Relaxed structures from a DFT study of an O vacancy near the interface of HfO2/SiO2 on Si(110)

They can include metastable forms and reference structures, such as a clean host or a free molecule. Learned potentials proposed many of the starting structures, and made any amorphous part.

A periodic cell (H4Hf34O129Si122, charge -2), relaxed in HSE06:
289
Lattice="10.8885 0 0 0 11.549 0 -0.6497 0.8591 35.8661" pbc="T T T"
Si 2.34 5.882 0.198
Si 7.966 6.033 0.295
Si 1.12 7.94 0.335
Si 6.648 8.006 0.29
Si 2.499 9.89 0.256
Si 6.709 3.992 0.365
Si 7.841 10.07 0.36
Si 6.438 0.414 0.538
Si 8.054 2.074 0.523
Si 2.534 2.169 0.475
Si 1.183 0.253 0.571
Si 1.047 3.97 0.56
Si 3.856 5.996 2.104
Si 5.234 7.942 2.209
Si 3.817 9.836 2.243
Si 5.287 4.101 2.281
Si 9.268 6.018 2.291
Si 10.653 7.957 2.293
Si 9.257 9.893 2.289
Si 5.111 0.244 2.411
Si 9.369 2.132 2.433
Si 3.859 2.216 2.393
Si 10.705 0.206 2.462
Si 10.625 4.091 2.461
Si 2.511 6.028 4.131
Si 6.579 4.111 4.237
Si 7.926 6.037 4.222
Si 1.107 7.934 4.223
Si 6.533 7.935 4.192
Si 2.489 9.836 4.218
Si 7.911 9.85 4.228
Si 1.163 0.225 4.331
Si 6.555 0.227 4.258
Si 2.46 2.198 4.284
Si 7.906 2.157 4.269
Si 1.124 4.13 4.327
Si 5.195 4.106 6.139
Si 3.826 6.026 6.113
Si 5.192 7.942 6.132
Si 5.187 0.246 6.161
Si 10.629 0.236 6.188
Si 3.836 2.182 6.182
Si 9.271 2.171 6.196
Si 10.625 4.112 6.232
Si 9.263 6.035 6.156
Si 10.646 7.942 6.158
Si 3.84 9.861 6.156
Si 9.263 9.856 6.164
Si 1.104 0.243 8.079
Si 6.532 0.252 8.078
Si 2.455 2.175 8.095
Si 7.905 2.177 8.127
Si 6.534 4.097 8.067
Si 2.467 6.017 8.07
Si 7.883 6.038 8.059
Si 6.507 7.948 8.079
Si 1.126 7.958 8.068
Si 2.475 9.883 8.091
Si 7.885 9.863 8.091
Si 1.096 4.106 8.156
Si 9.289 6.075 9.934
Si 10.629 0.238 9.969
Si 5.158 0.25 9.984
Si 3.76 2.169 10.049
Si 9.309 2.169 10.036
Si 5.157 4.072 9.978
Si 3.792 5.99 10.035
Si 5.108 7.951 9.991
Si 10.649 7.984 9.974
Si 9.254 9.881 10.008
Si 10.605 4.137 10.081
Si 3.772 9.89 10.076
Si 6.728 4.059 11.724
Si 7.872 6.072 11.772
Si 6.604 11.818 11.82
Si 2.24 2.184 11.896
Si 1.132 7.933 11.887
Si 6.493 7.98 11.867
Si 8.01 2.124 11.994
Si 2.429 6.004 11.99
Si 7.925 9.848 11.966
Si 2.377 9.944 12.028
Si 0.924 11.788 11.965
Si 0.939 4.12 12.111
Si 5.277 4.209 13.457
Si 5.111 0.525 13.566
Si 3.773 2.421 13.587
Si 9.098 5.967 13.729
Si 10.605 7.749 13.722
Si 3.959 6.092 13.811
Si 5.157 8.162 13.818
Si 9.402 9.756 13.843
Si 3.896 10.132 13.867
Si -0.136 11.693 14.019
Si 9.188 1.854 14.07
Si 10.331 3.996 14.073
H 5.859 0.749 14.805
H 8.146 6.181 14.857
O 3.298 2.822 15.144
O 5.618 4.05 15.106
O 0.596 7.454 15.118
O 6.115 8.438 15.125
O 8.602 9.313 15.234
O 3.445 5.498 15.289
O 8.189 1.543 15.383
O 0.198 4.3 15.539
O 3.568 10.391 15.478
Si 4.124 4.085 15.81
Si 7.179 9.299 15.986
O 0.525 9.849 16.14
O 6.819 10.871 16.153
Si 1.025 8.328 16.384
Si 7.629 0.652 16.631
O 2.632 8.298 16.619
Si 3.28 9.768 16.929
O 0.771 0.907 17.038
Si -0.136 4.449 17.096
O 9.39 5.304 17.336
O 4.175 3.978 17.397
O 7.206 8.582 17.421
O 6.565 1.493 17.542
Si 0.647 10.856 17.457
O 8.805 11.737 17.633
O 10.526 3.034 17.818
O 0.368 7.897 17.794
O 2.245 10.613 17.817
O 1.032 5.15 17.971
O 4.536 9.663 17.957
Si 0.677 1.906 18.282
Si 8.706 5.807 18.686
O 7.125 5.983 18.708
O 2.104 2.39 18.917
Si 6.637 1.845 19.119
O 9.138 7.373 19.052
O 7.375 3.245 19.325
Hf 3.792 3.711 19.291
Si -0.197 7.893 19.281
Hf 6.996 8.094 19.273
Hf 9.553 11.075 19.322
Si 4.402 9.336 19.546
Si 1.256 5.327 19.58
O 4.781 7.734 19.64
O 0.077 1.153 19.651
O 5.12 2.067 19.769
O 2.833 5.433 19.784
O 8.155 9.651 19.856
O 7.377 0.696 19.986
O 9.083 5.052 20.079
O 0.575 6.72 20.086
O -0.189 9.258 20.133
O 3.084 9.835 20.259
O 5.764 9.815 20.314
O 0.608 4.136 20.477
O 5.104 4.836 20.511
Hf 7.077 4.618 20.702
Hf 1.709 1.566 21.039
O 3.139 2.967 21.117
O 6.804 6.792 21.051
Hf 4.593 6.657 21.431
Hf 7.184 10.822 21.435
O 9.263 11.28 21.456
O 3.249 12.065 21.812
Hf 4.707 2.055 21.927
Hf 10.168 4.697 21.901
O 6.478 3.067 22.04
O 0.845 11.226 21.989
O 3.161 7.951 22.061
O 9.644 7.396 22.165
Hf 10.091 9.396 22.211
Hf 2.55 10.023 22.159
O 8.136 5.036 22.523
O 5.743 11.877 22.503
O 7.917 9.228 22.585
O 9.541 2.918 22.708
O 1.094 2.172 22.817
O 3.477 5.568 22.798
Hf 7.818 7.143 22.831
O 0.641 5.519 22.958
O 1.029 8.782 22.985
O 5.682 7.384 23.133
Hf 10.225 0.863 23.159
Hf 1.862 6.973 23.436
O 8.285 0.956 23.745
O 3.833 2.863 23.707
Hf 7.672 2.902 23.695
O 3.853 10.007 23.753
O 9.892 10.509 23.881
O 6.031 4.67 24.452
Hf 4.067 4.779 24.494
Hf 5.052 11.64 24.498
Hf 4.921 8.466 24.617
O 6.334 10.084 24.639
O 6.126 1.828 24.732
Hf 1.98 2.263 24.697
O 8.378 6.691 24.779
O 3.369 7.107 24.867
O 0.26 1.138 24.977
O 3.205 0.738 25.223
O 2.145 4.239 25.256
Hf 8.344 10.496 25.334
O 0.721 6.757 25.372
O 7.99 3.481 25.632
Hf 7.187 5.412 26.005
O 5.913 7.064 26.013
O 9.746 9.168 25.961
Hf 9.841 7.294 26.124
O 8.935 11.995 26.397
O 3.947 5.38 26.645
O 4.539 9.209 26.589
O 5.313 11.781 26.59
Hf 6.483 2.3 26.688
Hf 1.813 5.64 26.768
O 1.658 2.017 26.86
O 7.428 9.83 27.046
Hf -0.057 12.054 26.988
O 4.447 2.527 27.18
O 8.624 6.097 27.336
O 1.762 10.805 27.342
Hf 3.299 0.759 27.356
O 6.277 4.225 27.394
Hf 4.486 7.316 27.441
O 0.19 4.675 27.569
O 2.465 7.512 27.612
Hf 5.78 10.186 27.87
O -0.126 7.427 28.009
Hf 1.143 9.022 28.258
O -0.399 1.753 28.415
Hf 4.449 4.157 28.392
O 6.867 1.599 28.472
O 2.504 4.512 28.451
O -0.464 10.455 28.47
Hf 1.074 3.021 28.661
O 5.378 8.489 28.918
Hf 9.806 5.66 28.977
O 4.938 6.04 29.011
O 4.326 11.409 28.976
O 2.645 1.788 29.247
O 8.276 4.617 29.726
O 8.061 11.268 29.657
Si 9.538 10.638 29.82
Si 7.327 1.137 29.934
O 0.216 4.294 30.13
O 1.754 8.957 30.075
O 4.682 3.265 30.312
O 9.268 9.169 30.341
Hf 4.107 1.103 30.551
O 8.345 2.177 30.607
Hf 5.38 7.213 30.605
O 9.749 6.729 30.652
O 6.039 0.894 30.869
O -0.475 11.502 30.863
O 7.241 7.56 31.006
Si 8.176 3.725 31.055
Si 8.802 7.9 31.194
O 3.994 8.359 31.365
Si 2.405 8.477 31.491
O 0.424 2.302 31.699
Si 0.052 3.883 31.705
Si 5.192 4.029 31.701
O 4.86 5.581 31.678
O 6.789 3.866 31.862
O 1.772 7.051 31.927
Si -0.244 0.885 32.144
O 9.386 4.066 32.099
O 3.277 11.788 32.118
O 1.076 4.674 32.67
O 8.975 8.333 32.745
O 2.031 9.508 32.664
O 4.408 3.135 32.827
O 9.253 1.091 32.94
Si 2.274 11.029 33.137
O 0.832 11.745 33.113
Si 1.25 6.21 33.191
O -0.221 6.629 33.682
Si 9.542 7.694 34.09
Si 8.919 1.162 34.513
Si 4.312 3.099 34.453
O 2.221 6.433 34.491
O 2.716 10.954 34.708
O 8.103 2.505 34.931
O 2.77 3.11 34.937
O 8.368 6.928 34.892
O 8.123 11.354 34.919
O 4.986 1.731 35.012
O 5.07 4.448 34.959
H 5.101 8.839 34.961
O 10.22 8.852 34.993
O -0.55 1.269 35.232
H -0.545 4.658 35.285

A periodic cell (H8Hf68O259Si244, charge +2), relaxed in HSE06:
579
Lattice="10.8885 11.549 0 -10.8885 11.549 0 -0.6497 0.8591 35.8661" pbc="T T T"
Si 2.38 5.855 0.194
Si 2.386 17.404 0.191
Si -2.886 6.002 0.286
Si 1.161 7.911 0.332
Si -4.199 7.974 0.276
Si 6.69 7.975 0.268
Si -8.354 9.863 0.265
Si 2.532 9.862 0.257
Si -3.008 10.037 0.341
Si 7.883 10.035 0.342
Si -2.884 17.555 0.277
Si 1.168 19.459 0.336
Si -4.138 15.514 0.357
Si 6.752 15.51 0.36
Si -4.407 11.93 0.531
Si 6.484 11.928 0.533
Si -2.799 13.597 0.524
Si 8.093 13.594 0.529
Si -8.319 13.687 0.473
Si 2.572 13.684 0.469
Si 1.095 15.49 0.547
Si 1.09 3.942 0.553
Si -9.667 11.771 0.583
Si 1.219 11.772 0.568
Si 3.907 5.962 2.094
Si 3.91 17.511 2.095
Si -5.604 7.907 2.2
Si 5.283 7.907 2.187
Si -7.018 9.799 2.24
Si 3.868 9.798 2.231
Si -1.574 5.981 2.282
Si -0.191 7.919 2.288
Si -1.583 9.855 2.27
Si -5.557 15.617 2.276
Si 5.334 15.615 2.278
Si -1.569 17.529 2.271
Si -0.187 19.467 2.289
Si -1.577 21.404 2.271
Si -1.469 2.097 2.432
Si -5.731 11.757 2.406
Si 5.157 11.754 2.405
Si -1.47 13.647 2.426
Si -6.98 13.728 2.385
Si 3.911 13.727 2.38
Si -0.214 15.605 2.448
Si -0.141 0.171 2.475
Si -0.218 4.058 2.456
Si -0.143 11.719 2.455
Si 2.564 5.989 4.117
Si 2.567 17.535 4.118
Si -2.909 5.997 4.213
Si -4.297 7.895 4.176
Si 1.162 7.892 4.211
Si 6.595 7.893 4.159
Si -8.346 9.795 4.211
Si -2.922 9.81 4.208
Si 2.54 9.794 4.199
Si 7.968 9.81 4.205
Si -4.274 11.737 4.243
Si 6.615 11.734 4.243
Si -4.254 15.62 4.227
Si 6.636 15.621 4.231
Si -2.907 17.544 4.202
Si 1.166 19.44 4.21
Si 1.18 4.092 4.314
Si -9.665 11.735 4.335
Si 1.221 11.734 4.309
Si -8.375 13.71 4.275
Si -2.93 13.67 4.259
Si 2.515 13.707 4.264
Si 7.956 13.667 4.26
Si 1.183 15.639 4.307
Si -1.565 5.991 6.143
Si 3.886 5.979 6.093
Si -5.64 7.893 6.111
Si -0.183 7.894 6.145
Si 5.25 7.892 6.088
Si -6.981 9.817 6.137
Si -1.562 9.81 6.139
Si 3.905 9.812 6.125
Si 5.246 11.747 6.141
Si -5.641 11.752 6.144
Si -5.634 15.611 6.131
Si 5.256 15.61 6.133
Si -1.56 17.535 6.13
Si 3.888 17.528 6.096
Si -0.18 19.441 6.14
Si -1.557 21.359 6.137
Si -1.552 2.13 6.177
Si -0.204 4.07 6.218
Si -0.201 11.742 6.158
Si 10.687 11.742 6.191
Si -6.988 13.687 6.163
Si -1.552 13.678 6.177
Si 3.904 13.685 6.151
Si -0.198 15.616 6.212
Si -2.942 5.99 8.045
Si -4.322 7.896 8.05
Si 6.578 7.889 8.016
Si 7.941 9.813 8.048
Si 1.189 11.743 8.025
Si -2.937 17.53 8.029
Si 1.201 19.455 8.042
Si 1.165 4.056 8.137
Si 2.539 5.964 8.055
Si 1.193 7.902 8.053
Si -8.337 9.826 8.075
Si -2.951 9.809 8.054
Si 2.544 9.822 8.056
Si -9.692 11.744 8.071
Si -4.291 11.754 8.056
Si 6.595 11.753 8.059
Si -8.356 13.687 8.081
Si -2.923 13.679 8.103
Si 2.534 13.681 8.061
Si 7.963 13.677 8.095
Si -4.288 15.597 8.057
Si 1.177 15.602 8.128
Si 6.603 15.603 8.062
Si 2.547 17.514 8.061
Si -1.535 6.017 9.917
Si 5.189 7.878 9.915
Si -0.23 11.725 9.862
Si -1.506 17.546 9.883
Si -0.172 19.467 9.935
Si -0.219 23.282 9.932
Si -1.513 2.129 10
Si 3.866 5.92 10.021
Si -5.693 7.895 9.978
Si -0.175 7.92 9.956
Si -7.025 9.839 10.048
Si -1.576 9.812 9.959
Si 3.863 9.822 10.022
Si -5.656 11.754 9.968
Si 5.209 11.755 9.955
Si -7.037 13.679 10.025
Si -1.514 13.673 10.006
Si 3.844 13.69 10.011
Si -5.624 15.572 9.997
Si 5.262 15.577 9.996
Si 3.871 17.485 10.034
Si -1.567 21.366 9.959
Si -0.215 4.089 10.064
Si -0.196 15.622 10.05
Si 6.628 7.838 11.741
Si 1.079 11.726 11.747
Si -2.882 6.036 11.802
Si -4.288 7.915 11.843
Si -4.232 11.774 11.818
Si 6.593 11.774 11.836
Si 2.315 13.717 11.834
Si -4.062 15.564 11.777
Si 6.802 15.594 11.801
Si -2.838 17.537 11.764
Si 1.202 19.417 11.837
Si 1.2 7.868 11.865
Si -2.896 9.821 11.917
Si 7.917 9.811 11.854
Si -9.768 11.747 11.871
Si 8.042 13.601 11.925
Si -8.535 13.745 11.887
Si 2.5 5.942 11.979
Si -8.403 9.834 12.012
Si 2.479 9.842 11.963
Si -2.8 13.607 11.974
Si 2.501 17.484 11.988
Si 0.987 4.074 12.104
Si 0.983 15.617 12.105
Si 10.347 11.652 13.478
Si -5.516 15.681 13.516
Si 5.319 15.658 13.522
Si 5.319 7.993 13.639
Si -5.719 11.997 13.575
Si 5.087 11.996 13.591
Si -7.028 13.911 13.6
Si 3.776 13.903 13.578
Si 4.056 9.921 13.737
Si -0.167 11.685 13.698
Si -0.16 19.285 13.694
Si -1.672 6.008 13.786
Si 4.022 5.998 13.789
Si -0.117 7.776 13.77
Si -5.621 8.045 13.77
Si -1.452 9.674 13.813
Si -6.866 10.004 13.819
Si -1.669 17.493 13.779
Si 4.009 17.558 13.816
Si -1.558 21.129 13.763
Si -0.497 4.011 14.089
Si -1.692 13.425 14.11
Si 9.106 13.494 14.11
Si -0.469 15.509 14.125
O 1.191 11.8 14.677
H -4.987 12.222 14.823
H 5.792 12.302 14.836
H -2.632 6.195 14.909
O 6.313 8.276 14.915
H -2.642 17.735 14.878
O -4.686 8.362 15.081
O -7.559 14.331 15.131
O 3.249 14.32 15.116
O 0.754 19.375 15.084
O 0.801 7.778 15.166
O -2.227 9.308 15.224
O -5.241 15.544 15.181
O 5.587 15.503 15.184
O -2.209 20.865 15.246
O 3.496 5.472 15.292
O 3.453 17.005 15.296
O 3.849 9.686 15.365
O -7.22 10.137 15.444
O -2.643 13.01 15.417
O 8.112 13.052 15.351
O 0.181 4.235 15.597
O 0.245 15.749 15.619
Si -6.759 15.591 15.84
Si 4.066 15.564 15.839
Si 7.189 9.2 15.89
Si -3.659 9.235 15.967
O 6.738 10.758 16.021
O -4.06 10.799 16.16
Si 1.217 11.48 16.247
O 0.49 21.74 16.285
O 0.391 10.099 16.405
Si 7.486 12.111 16.547
Si 0.927 20.144 16.463
Si 0.906 8.573 16.558
O -9.842 12.889 16.562
Si -3.255 12.126 16.657
Si 3.425 9.87 16.891
O 2.663 11.299 16.929
Si -7.477 9.841 16.989
O 0.488 12.65 17.02
O 2.446 20.077 17.009
Si -0.227 4.445 17.131
O 2.405 8.63 17.162
Si -9.827 11.388 17.169
Si -0.115 16.011 17.159
O -1.597 5.271 17.326
O 7.136 8.47 17.308
O -1.475 16.889 17.316
O -3.648 8.483 17.375
O 4.026 15.44 17.425
O -6.807 15.462 17.428
O 8.69 11.604 17.494
O 6.438 12.945 17.473
O -8.336 11.071 17.608
O -4.303 12.979 17.573
O -0.046 19.633 17.615
O -0.041 7.939 17.674
O -2.081 11.617 17.651
O -0.501 3 17.855
O 1.067 16.788 17.947
Si 0.674 1.951 18.041
O 0.94 5.148 17.981
O -0.442 14.689 18.019
O -6.293 9.727 18.081
O 4.508 9.883 18.093
Si 0.488 13.442 18.4
O -3.881 5.869 18.64
O -10.677 11.929 18.574
O -3.802 17.383 18.637
Si -2.298 5.71 18.693
Si -2.207 17.266 18.681
O 1.947 13.818 19.004
O -1.914 7.276 19.133
Si 6.473 13.338 19.055
O -9.026 13.868 19.05
O -1.884 18.855 19.083
Hf -4.043 19.415 19.134
Hf -4.026 7.916 19.19
Si -0.406 7.924 19.224
Si -4.295 13.347 19.158
Si -0.393 19.534 19.173
Hf 9.016 10.994 19.334
O 7.277 14.695 19.289
Hf 3.643 15.239 19.343
O -3.499 14.707 19.399
Hf -7.102 15.326 19.367
Hf -1.731 11.081 19.497
Si 1.273 17.084 19.548
Si 1.198 5.425 19.579
O -0.096 12.537 19.647
O 2.781 5.48 19.749
O -6.092 7.86 19.72
O 4.808 7.903 19.69
Si -6.61 9.434 19.676
Si 4.259 9.483 19.664
O 4.99 13.589 19.737
O 7.706 9.58 19.788
O -5.794 13.616 19.8
O 2.854 17.116 19.788
O -3.143 9.592 19.894
O 7.234 12.126 19.866
O 0.616 18.531 19.91
O -0.509 20.975 19.885
O 0.552 6.874 19.979
O -0.491 9.357 19.97
O -3.559 12.14 20.001
O -1.918 4.95 20.067
O -8.094 9.783 20.137
O -1.829 16.536 20.073
O 2.775 9.798 20.16
O 0.621 15.909 20.434
O 0.523 4.288 20.497
O 5.005 16.288 20.538
O -5.798 16.423 20.486
Hf -3.905 4.514 20.713
O -5.6 10.111 20.73
O 5.285 10.142 20.719
Hf -3.816 16.13 20.744
O -4.183 6.678 21.02
O -4.093 18.309 21.009
Hf 1.632 12.981 21.069
Hf -9.136 13.067 21.123
O -7.775 14.533 21.125
O 2.997 14.484 21.131
O 9.106 11.363 21.33
Hf 4.5 18.161 21.439
Hf 4.613 6.711 21.517
O -1.808 11.214 21.538
Hf -3.922 10.732 21.625
Hf 6.942 10.837 21.574
O -10.124 11.295 21.837
O 3.2 12.027 21.816
O -7.63 12.065 21.836
Hf -0.788 4.818 21.939
Hf -0.723 16.121 21.91
O 0.757 11.178 21.995
Hf -6.199 13.683 22.035
Hf 4.595 13.662 21.99
O 6.418 14.572 22.04
O 3.118 19.524 22.033
O -1.325 7.298 22.111
O 3.183 7.995 22.063
Hf -8.342 10.005 22.137
O -4.431 14.668 22.096
O -1.25 19.124 22.075
Hf -0.874 9.345 22.233
Hf 2.528 10.001 22.169
Hf -0.833 21.089 22.156
O -2.856 4.996 22.532
O -2.691 16.636 22.489
O -3.028 20.849 22.528
O -3.043 9.136 22.578
O -5.162 12.014 22.632
O 5.674 12.011 22.618
O -1.349 3.001 22.733
O -1.427 14.369 22.7
O 1.115 2.184 22.843
O 3.507 5.598 22.809
Hf -3.177 7.074 22.835
O 1.021 13.701 22.811
O 3.374 17.13 22.804
Hf -3.028 18.733 22.787
O 0.983 8.742 22.915
O 0.999 20.419 22.924
O 0.652 5.545 22.965
O 0.517 17.124 22.951
O -5.277 7.378 23.112
O 5.726 7.445 23.123
Hf -0.695 0.981 23.231
Hf -0.707 12.366 23.24
Hf 1.781 18.556 23.44
Hf 1.86 6.979 23.477
O 3.775 14.447 23.723
O -7.078 14.467 23.741
Hf 7.614 14.523 23.732
O -7.063 10.026 23.756
O 3.825 10.024 23.789
O 8.264 12.597 23.754
Hf -3.255 14.395 23.787
O -1.051 22.143 23.812
O -1.058 10.421 23.88
O -2.616 12.46 23.898
O -4.86 16.236 24.458
O 5.986 16.246 24.457
Hf 4.016 16.4 24.543
Hf -5.992 8.481 24.637
O -4.566 10.103 24.608
O 6.339 10.144 24.614
Hf -5.881 11.66 24.593
Hf 5.011 11.693 24.587
Hf -6.817 16.415 24.573
Hf 4.95 8.516 24.654
Hf 1.933 13.834 24.744
O -2.512 18.302 24.736
O -2.525 6.691 24.759
O 3.418 7.12 24.845
O -4.799 13.406 24.803
O 6.102 13.426 24.789
Hf -8.918 13.877 24.77
O 3.336 18.672 24.822
O 0.243 12.653 25
O -10.664 12.764 25.003
O 2.145 4.303 25.297
O -7.715 12.333 25.263
O 3.171 12.33 25.26
O 2.099 15.82 25.271
O 0.707 18.354 25.344
O 0.747 6.802 25.355
Hf -2.572 10.505 25.424
Hf 8.324 10.54 25.381
O -2.921 3.538 25.652
O -2.895 15.05 25.654
O -1.131 20.779 25.915
Hf -3.726 5.447 26.039
O -5.014 7.09 26.003
O -1.166 9.167 26.014
Hf -3.692 17 26.005
O -4.973 18.634 26.016
Hf -1.045 7.296 26.119
Hf -1.055 18.901 26.112
O 8.928 12.044 26.414
O -1.943 11.989 26.475
O -6.362 9.237 26.598
O 4.582 9.247 26.608
O -5.598 11.806 26.643
O 5.303 11.813 26.64
O 3.906 16.97 26.65
O 3.931 5.436 26.684
Hf 6.465 13.899 26.738
Hf 1.787 5.698 26.846
Hf -4.431 13.902 26.758
Hf 1.77 17.227 26.807
O -9.252 13.602 26.895
O 1.623 13.592 26.881
O 7.42 9.856 27.048
Hf -10.958 12.09 27.042
O -3.511 9.841 27.076
Hf -0.055 12.058 27.062
O -6.456 14.124 27.212
O 4.429 14.117 27.193
O -2.277 6.135 27.336
O -2.264 17.692 27.312
O 1.771 10.831 27.384
O -9.132 10.85 27.38
Hf 3.286 12.347 27.418
Hf -7.607 12.351 27.427
O -4.626 15.837 27.397
O 6.246 15.825 27.42
Hf -6.42 7.341 27.474
Hf 4.513 7.356 27.482
O 0.18 4.669 27.582
O 2.502 7.566 27.619
O 0.166 16.231 27.577
O 2.459 19.099 27.609
Hf -5.148 10.204 27.933
Hf 5.795 10.227 27.938
O -0.053 7.377 27.966
O -0.108 18.993 27.971
Hf 1.15 9.037 28.282
Hf 1.14 20.605 28.281
Hf 4.416 15.727 28.435
Hf -6.451 15.753 28.439
O -0.402 1.771 28.47
O 2.494 4.555 28.493
O -0.465 10.449 28.495
O -4.035 13.205 28.521
O 6.847 13.188 28.51
O -0.394 13.304 28.483
O 2.479 16.104 28.466
O -0.486 22.021 28.47
Hf 1.066 3.052 28.716
Hf 1.056 14.599 28.705
O -5.532 8.502 28.943
Hf -1.097 5.663 28.994
O 5.406 8.523 28.952
O -6.571 11.44 29.02
O 4.322 11.439 29.011
Hf -1.101 17.23 28.985
O -5.948 17.627 29.049
O 4.908 17.611 29.034
O -8.234 13.373 29.273
O 2.659 13.382 29.258
O 8.041 11.29 29.642
O -2.613 4.615 29.736
O -2.819 11.309 29.652
O -2.615 16.183 29.733
Si -1.359 10.648 29.845
Si -1.373 22.199 29.828
Si -3.553 12.716 29.972
Si 7.324 12.71 29.965
O 0.213 4.338 30.146
O 1.751 8.954 30.089
O 0.209 15.89 30.136
O 1.754 20.517 30.087
O -1.678 9.185 30.345
O -6.191 14.849 30.329
O 4.691 14.838 30.326
O -1.666 20.73 30.324
O -1.143 6.759 30.633
Hf -5.523 7.214 30.649
Hf -6.765 12.692 30.607
Hf 4.117 12.682 30.597
O 8.352 13.737 30.635
O -2.534 13.755 30.638
O -1.133 18.309 30.637
Hf 5.381 7.233 30.662
O -0.46 11.488 30.883
O -4.838 12.459 30.905
O 6.043 12.457 30.904
O -0.483 23.045 30.869
O -3.659 7.547 31.037
Si -2.705 3.737 31.079
Si -2.704 15.304 31.078
O -3.644 19.106 31.062
Si -2.101 7.909 31.209
Si -2.084 19.466 31.21
O -6.892 8.388 31.384
O 3.997 8.398 31.386
Si 2.405 8.485 31.511
Si 2.406 20.038 31.508
O 0.429 2.312 31.648
O 0.428 13.868 31.65
Si 0.061 3.895 31.718
Si 0.062 15.452 31.71
Si -5.685 15.602 31.73
Si 5.202 15.588 31.726
O -6.039 17.149 31.718
O 4.846 17.135 31.712
O 1.801 7.043 31.93
O 6.798 15.441 31.882
O -4.088 15.457 31.884
O 1.792 18.601 31.925
O -1.49 4.083 32.115
O -7.585 11.788 32.14
O 3.3 11.776 32.13
Si -11.114 12.445 32.135
Si -0.219 12.451 32.14
O -1.487 15.649 32.112
O 1.106 4.661 32.676
O 2.002 9.516 32.672
O 1.109 16.217 32.667
O -1.859 19.901 32.75
O 2.016 21.068 32.674
O -1.892 8.326 32.756
O -6.457 14.662 32.827
O 4.432 14.653 32.827
O -1.605 12.658 32.94
O 9.286 12.66 32.946
Si -8.602 11.035 33.149
Si 2.285 11.03 33.146
O -10.027 11.78 33.105
O 0.868 11.793 33.117
Si 1.286 6.198 33.195
Si 1.286 17.752 33.191
O -0.185 6.619 33.681
O -0.183 18.169 33.687
Si -1.314 7.677 34.093
Si -1.307 19.236 34.09
O 2.263 6.413 34.49
Si -1.939 12.696 34.512
Si 8.953 12.691 34.518
Si -6.543 14.616 34.456
Si 4.349 14.611 34.456
O 2.267 17.966 34.485
O -8.153 10.948 34.716
O 2.741 10.938 34.711
O -2.482 6.897 34.891
H 5.14 8.807 34.943
O -2.735 11.332 34.902
O 8.152 11.329 34.9
O -2.752 14.038 34.934
O 8.145 14.036 34.942
O -8.085 14.624 34.939
O 2.806 14.621 34.935
O -2.488 18.46 34.874
H -5.758 8.802 34.958
O -0.639 8.829 35.006
O -5.865 13.249 35.011
O 5.026 13.244 35.013
O -5.783 15.964 34.96
O 5.109 15.959 34.961
O -0.633 20.382 35.012
O -0.526 12.786 35.246
O -0.525 1.221 35.259
H -0.509 4.63 35.285
H -0.503 16.178 35.278
